First-principles data

## Y<sub>2</sub>PdGe (space group P2<sub>1</sub>/m), (001) surface plane, 14.5 Å film
LDA results
remark: doubtful: it includes the strain energy of another functional's geometry
E<sub>surf</sub>: 1.39 J/m^2

## Ta<sub>2</sub>Nb<sub>5</sub> (space group R-3m), (0001) surface plane, 13.3 Å film
HSE06 results
remark: doubtful: it includes the strain energy of another functional's geometry
E<sub>surf</sub>: 2.89 J/m^2

## In<sub>4</sub>GaAsSb<sub>4</sub> (space group Imm2), (010) surface plane, 9.0 Å film
LDA results
remark: doubtful: it includes the strain energy of another functional's geometry
E<sub>surf</sub>: 0.54 J/m^2

## ScSeS (space group P2<sub>1</sub>), (100) surface plane, 3.7 Å film
MACE-MPA-0 (machine-learned potential) results
remark: doubtful: the cell's symmetry or starting geometry may have kept it from a lower structure
E<sub>surf</sub>: 0.41 J/m^2

## CaY<sub>3</sub>Bi<sub>4</sub> (space group P2/c), (110) surface plane, 11.2 Å film
MACE-MPA-0 (machine-learned potential) results
E<sub>surf</sub>: 0.60 J/m^2

## Cr (space group Pm-3n), (001) surface plane, 8.4 Å film
PBEsol results
E<sub>surf</sub>: 3.83 J/m^2
observed: Cr (bcc, Im-3m): mean surface energy = 2.32 J/m² (value for 0 K)

## SrSnS<sub>2</sub> (space group P2<sub>1</sub>/m), (010) surface plane, 8.3 Å film
r2SCAN results
remark: doubtful: it includes the strain energy of another functional's geometry
E<sub>surf</sub>: 0.40 J/m^2

## CoPd3 (space group I4/mmm), (100) surface, 7.6 Å film
LDA results
remark: doubtful: it includes the strain energy of another functional's geometry
E<sub>surf</sub>: 2.28 J/m^2

## Ni3AgAl4 (space group P4/mmm), (110) surface, 8.1 Å film
PBEsol results
E<sub>surf</sub>: 1.61 J/m^2

## Cu<sub>2</sub>CdGeSeTe<sub>3</sub> (space group Cm), (010) surface plane, 8.5 Å film
PET-OMat-S (machine-learned potential) results
E<sub>surf</sub>: 0.38 J/m^2

## In<sub>2</sub>NAs (space group Pmc2<sub>1</sub>), (110) surface plane, 16.9 Å film
HSE06 results
remark: doubtful: it includes the strain energy of another functional's geometry
E<sub>surf</sub>: 0.48 J/m^2

## Ba<sub>2</sub>CuO<sub>4</sub> (space group I4/mmm), (001) surface plane, 12.8 Å film
PBEsol results
E<sub>surf</sub>: 0.37 J/m^2

## CoAl5 (space group P-3m1), (10-10) surface, 7.3 Å film
HSE06 results
remark: doubtful: it includes the strain energy of another functional's geometry
E<sub>surf</sub>: 1.00 J/m^2

## YAgSe<sub>2</sub> (space group P2<sub>1</sub>2<sub>1</sub>2<sub>1</sub>), (001) surface plane, 6.8 Å film
r²SCAN+rVV10+SOC results
remark: doubtful: it includes the strain energy of another functional's geometry
E<sub>surf</sub>: 0.63 J/m^2

## Ti2RuNi2Al5 (space group P4/mmm), (110) surface, 8.2 Å film
SevenNet-0 (machine-learned potential) results
E<sub>surf</sub>: 1.63 J/m^2

## L12 PtNi<sub>3</sub>, (311) surface plane, 6.5 Å film
WC results
remark: doubtful: it includes the strain energy of another functional's geometry
E<sub>surf</sub>: 2.81 J/m^2

## Ga<sub>3</sub>Al<sub>2</sub>PAs<sub>4</sub> (space group Cm), (010) surface plane, 8.0 Å film
HSE06 results
E<sub>surf</sub>: 0.76 J/m^2

## MnAuZn<sub>2</sub> (space group I-4m2), (100) surface plane, 6.0 Å film
PBEsol results
E<sub>surf</sub>: 1.44 J/m^2

## CaRhCoP<sub>2</sub> (space group I-4m2), (100) surface plane, 5.8 Å film
optPBE-vdW results
remark: doubtful: it includes the strain energy of another functional's geometry
E<sub>surf</sub>: 1.28 J/m^2

## YScAgCu (space group F-43m), (110) surface plane, 4.8 Å film
HSE06 results
remark: doubtful: it includes the strain energy of another functional's geometry
E<sub>surf</sub>: 1.08 J/m^2

## Pd2Ni6N (space group Fm-3m), (111) surface, 12.7 Å film
r²SCAN+rVV10 results
E<sub>surf</sub>: 2.26 J/m^2

## BaScAuTe<sub>3</sub> (space group Cmcm), (110) surface plane, 12.5 Å film
r2SCAN results
remark: doubtful: it includes the strain energy of another functional's geometry
E<sub>surf</sub>: 0.35 J/m^2

## FePt<sub>2</sub> (space group I4<sub>1</sub>/amd), (001) surface plane, 23.0 Å film
PBEsol results
E<sub>surf</sub>: 2.61 J/m^2

## SrZnSn<sub>2</sub> (space group P2<sub>1</sub>/m), (010) surface plane, 6.8 Å film
WC results
remark: doubtful: the reference from which the result counts may be unsound
E<sub>surf</sub>: 0.73 J/m^2

## V<sub>5</sub>WRu<sub>4</sub> (space group P4/mmm), (101) surface plane, 11.7 Å film
r2SCAN results
E<sub>surf</sub>: 3.08 J/m^2

## VS (space group P-6m2), (11-20) surface, 6.2 Å film
r2SCAN results
remark: doubtful
E<sub>surf</sub>: 0.98 J/m^2

## PdPt<sub>2</sub>Sb<sub>2</sub> (space group R-3m), (10-11) surface plane, 10.3 Å film
PBEsol results
E<sub>surf</sub>: 1.13 J/m^2

## ZrTi<sub>3</sub>Ge<sub>2</sub> (space group I4mm), (100) surface plane, 5.6 Å film
r²SCAN+SOC results
remark: doubtful: it includes the strain energy of another functional's geometry
E<sub>surf</sub>: 2.12 J/m^2

## AgVF<sub>6</sub> (space group C2/m), (100) surface plane, 11.8 Å film
PBEsol results
E<sub>surf</sub>: 0.09 J/m^2

## Zr<sub>3</sub>CoBi (space group P2<sub>1</sub>/m), (100) surface plane, 13.5 Å film
AM05 results
remark: doubtful: it includes the strain energy of another functional's geometry
E<sub>surf</sub>: 1.22 J/m^2

## Zr<sub>3</sub>NiCu<sub>2</sub>Al<sub>3</sub> (space group P-62m), (10-10) surface plane, 5.6 Å film
BEEF-vdW results
remark: doubtful: it includes the strain energy of another functional's geometry
E<sub>surf</sub>: 2.08 J/m^2

## BaPt<sub>2</sub>As<sub>2</sub> (space group I4/mmm), (100) surface plane, 4.5 Å film
MACE-MPA-0 (machine-learned potential) results
E<sub>surf</sub>: 0.61 J/m^2